K$_{2}$PdSe$_{10}$ (space group Pbam) was studied in r2SCAN meta-GGA, where its E$_{coh}$ equals 2.85 eV atom⁻¹.